With PBE0-D3(BJ)/SMD//B3LYP-D4 with no outer waters, we obtain for the aqueous conversion of [MoO2(H3SiO4)(OH)(H2O)2] (distorted octahedral, singlet, ligand bound by 1 O, protonated at O ×3) to [MoO2(H3SiO4)(OH)(H2O)] (trigonal bipyramidal, singlet, ligand bound by 1 O, protonated at O ×3) (balanced by liquid water; ligand, in any protonation state: silicate) (remark: not checked against measurements) a change in standard Gibbs free energy at 25 °C of -9.6 kJ mol⁻¹. Calculations on the aqueous conversion of [Hf(C2H5NO2)(OH)4(H2O)] (distorted octahedral, singlet, ligand bound by 1 carboxyl O, protonated at amine N) to [Hf(C2H4NO2)(OH)3(H2O)] (octahedral, singlet, ligand bound by 1 amine N and 1 carboxyl O) (balanced by liquid water; ligand, in any protonation state: glycinate) with PBE0-D3(BJ)/SMD//B3LYP-D4 with no outer waters (remark: not checked against measurements) yield a change in standard Gibbs free energy at 25 °C of -19.0 kJ mol⁻¹. Calculations on the aqueous conversion of [Ge(C3H2O4)(OH)3(H2O)]⁻ (distorted octahedral, singlet, ligand bound by 2 carboxyl O) to [Ge(C3H2O4)(OH)3]⁻ (trigonal bipyramidal, singlet, ligand bound by 2 carboxyl O) (balanced by liquid water; ligand, in any protonation state: malonate) with ωB97M-V/SMD//B3LYP-D4 with no outer waters (remark: not checked against measurements) yield a change in standard Gibbs free energy at 25 °C of -14.3 kJ mol⁻¹. With LC-ωPBE-D3(BJ)/SMD//B3LYP-D4 with no outer waters, we obtain for the aqueous conversion of [Mn(O2)(H2O)4]⁺ (distorted octahedral, quintet, ligand bound by 2 O) to [Mn(O2)(H2O)5]⁺ (pentagonal bipyramidal, quintet, ligand bound by 2 O) (balanced by liquid water; ligand, in any protonation state: peroxide) (remark: not checked against measurements; spin-contaminated) a change in standard Gibbs free energy at 25 °C of 16.1 kJ mol⁻¹. Calculations on the aqueous conversion of [Cu(C2H2N3)(H2O)] (linear, singlet, ligand bound by 1 ring N) to [Cu(C2H3N3)(OH)] (linear, singlet, ligand bound by 1 ring N, protonated at ring N) (balanced by liquid water; ligand, in any protonation state: 1,2,3-triazole) with PBE0-D3(BJ)/SMD//B3LYP-D4 with no outer waters (remark: not checked against measurements) yield a change in standard Gibbs free energy at 25 °C of 4.6 kJ mol⁻¹. With LC-ωPBE-D3(BJ)/SMD//B3LYP-D4 with no outer waters, we obtain for the aqueous conversion of [Ce(C2O4)(H2O)6]²⁺ (square antiprismatic, singlet, ligand bound by 2 carboxyl O) to [Ce(C2HO4)(OH)(H2O)6]²⁺ (dodecahedral, singlet, ligand bound by 1 carboxyl O, protonated at carboxyl O) (balanced by liquid water; ligand, in any protonation state: oxalate) (remark: not checked against measurements) a change in standard Gibbs free energy at 25 °C of 14.1 kJ mol⁻¹. With PBE0-D3(BJ)/SMD//B3LYP-D4 with no outer waters, we obtain for the aqueous conversion of [In(C2H7NO)2(H2O)2]³⁺ (distorted octahedral, singlet, ligand bound by 2 alcohol OH and 2 amine N, protonated at coordinated alcohol O ×2) to [In(C2H7NO)(C2H8NO)(OH)(H2O)3]³⁺ (octahedral, singlet, ligand bound by 1 alcohol OH and 1 amine N, protonated at alcohol O, amine N and coordinated alcohol O) (balanced by liquid water; ligand, in any protonation state: ethanolamine) (remark: not checked against measurements) a change in standard Gibbs free energy at 25 °C of 20.1 kJ mol⁻¹. With PBE0-D3(BJ)/SMD//B3LYP-D4 with no outer waters, we obtain for the aqueous conversion of [WO2(HPO4)(OH)(H2O)2]⁻ (distorted octahedral, singlet, ligand bound by 1 phosphoryl O, protonated at phosphoryl O) to [WO2(HPO4)(OH)]⁻ (trigonal bipyramidal, singlet, ligand bound by 2 phosphoryl O, protonated at phosphoryl O) (balanced by liquid water; ligand, in any protonation state: phosphate) (remark: not checked against measurements) a change in standard Gibbs free energy at 25 °C of -9.6 kJ mol⁻¹. With ωB97M-V/SMD//B3LYP-D4 with 12 explicit outer waters and a learned potential's vibrations, we obtain for the aqueous conversion of [WO(C6H4O2)(C6H5O2)(OH)] (octahedral, singlet, ligand bound by 3 phenolic O and 1 phenolic OH, protonated at coordinated phenolic O) to [WO(C6H4O2)(C6H5O2)(OH)(H2O)] (octahedral, singlet, ligand bound by 3 phenolic O, protonated at phenolic O) (balanced by liquid water; ligand, in any protonation state: catecholate) (remark: not checked against measurements; unsure by about 10 kJ/mol) a change in standard Gibbs free energy at 25 °C of 2.0 kJ mol⁻¹. With ωB97M-V/SMD//B3LYP-D4 with no outer waters, we obtain for the aqueous conversion of [MoO2(C6H5O2)2] (distorted octahedral, singlet, ligand bound by 2 phenolic O and 2 phenolic OH, protonated at coordinated phenolic O ×2) to [MoO2(C6H5O2)(C6H6O2)(OH)] (octahedral, singlet, ligand bound by 1 phenolic O and 2 phenolic OH, protonated at coordinated phenolic O ×2 and phenolic O) (balanced by liquid water; ligand, in any protonation state: catecholate) (remark: not checked against measurements) a change in standard Gibbs free energy at 25 °C of 13.0 kJ mol⁻¹. With PBE0-D3(BJ)/SMD//B3LYP-D4 with no outer waters, we obtain for the aqueous conversion of [TiO(NO3)(OH)(H2O)3] (distorted octahedral, singlet, ligand bound by 1 O) to [TiO(NO3)(OH)(H2O)2] (octahedral, singlet, ligand bound by 2 O) (balanced by liquid water; ligand, in any protonation state: nitrate) (remark: not checked against measurements) a change in standard Gibbs free energy at 25 °C of -4.0 kJ mol⁻¹. With LC-ωPBE-D3(BJ)/SMD//B3LYP-D4 with no outer waters, we obtain for the aqueous conversion of [Ce(NO3)(H2O)8]²⁺ (capped square antiprismatic, doublet, ligand bound by 1 O) to [Ce(NO3)(H2O)6]²⁺ (dodecahedral, doublet, ligand bound by 2 O) (balanced by liquid water; ligand, in any protonation state: nitrate) (remark: not checked against measurements) a change in standard Gibbs free energy at 25 °C of -20.5 kJ mol⁻¹. With PBE0-D3(BJ)/SMD//B3LYP-D4 with no outer waters, we obtain for the aqueous conversion of [Bi(C5H7O2)(H2O)6]²⁺ (square antiprismatic, singlet, ligand bound by 2 carbonyl O) to [Bi(C5H7O2)(H2O)3]²⁺ (square pyramidal, singlet, ligand bound by 2 carbonyl O) (balanced by liquid water; ligand, in any protonation state: acetylacetonate) (remark: not checked against measurements) a change in standard Gibbs free energy at 25 °C of -3.2 kJ mol⁻¹. With LC-ωPBE-D3(BJ)/SMD//B3LYP-D4 with no outer waters, we obtain for the aqueous conversion of [Ga(HP2O7)(OH)(H2O)3]⁻ (octahedral, singlet, ligand bound by 2 phosphoryl O, protonated at phosphoryl O) to [Ga(H2P2O7)(OH)2(H2O)2]⁻ (octahedral, singlet, ligand bound by 2 phosphoryl O, protonated at phosphoryl O ×2) (balanced by liquid water; ligand, in any protonation state: pyrophosphate) (remark: not checked against measurements) a change in standard Gibbs free energy at 25 °C of 2.5 kJ mol⁻¹. With PBE0-D3(BJ)/SMD//B3LYP-D4 with no outer waters, we obtain for the aqueous conversion of [Ni(C3H4N2)(OH)(H2O)4]⁺ (octahedral, triplet, ligand bound by 1 ring N, protonated at ring N) to [Ni(C3H4N2)(OH)(H2O)3]⁺ (square pyramidal, triplet, ligand bound by 1 ring N, protonated at ring N) (balanced by liquid water; ligand, in any protonation state: imidazole) (remark: not checked against measurements) a change in standard Gibbs free energy at 25 °C of 0.5 kJ mol⁻¹. Calculations on the aqueous conversion of [Sn(OH)2(H2O)4]²⁺ (octahedral, singlet) to [Sn(OH)2(H2O)5]²⁺ (pentagonal bipyramidal, singlet) (any H2O consumed or released counted as liquid water) with LC-ωPBE-D3(BJ)/SMD//B3LYP-D4 with no outer waters (remark: not checked against measurements) yield a change in standard Gibbs free energy at 25 °C of 19.0 kJ mol⁻¹.